Formula & Symmetry & Case & Theory & Remark & Result \\
\hline
tantalum nitride TaN & P-6m2 & unsupported 1.3-nm-thick nanosheet with (0001) faces, made, 9-atomic-layer slab with two Ta-terminated surfaces & PBEsol on rescaled r2SCAN geometries & functionals differ widely on its moments & max. site magnetic moment 0.00 μ_B \\
Co & P6_3/mmc & (0001) cleavage through a layer of substitutional Y on Co sites, Y areal density 4.78 nm⁻², i.e. 1 per 4 in-plane primitive cells, uncharged cell, interlayer spacing 1.98 Å at the cut & GGA-PBEsol & - & largest local moment μ_max for a cleavage gap opened by 2.2 Å without relaxation 1.83 μ_B; largest local moment μ_max in the unrelaxed, widely separated halves 1.83 μ_B \\
Os & P6_3/mmc & unsupported 0.22-nm-thick nanosheet with (0001) faces, made, 1 ML thick & r2SCAN meta-GGA & the relaxation wasn't fully converged; magnetic here, unlike the bulk, perhaps spuriously; functionals differ widely on its moments; a lower magnetic state may have been missed & max. site magnetic moment 1.54 μ_B; net magnetic moment per 1-atom cell (sum of atomic moments) 1.54 μ_B \\
TiSi2 & Fddd & free-standing 0.21 nm thick (001) film, with a the shortest axis and c the longest, 1 atomic layer & RPBE on rescaled r2SCAN geometries & - & max. site magnetic moment 1.31 μ_B; minimum atomic magnetic moment m_min (negative when opposite to the largest moment) 0.01 μ_B; net magnetic moment per 3-atom cell (sum of atomic moments) 1.33 μ_B \\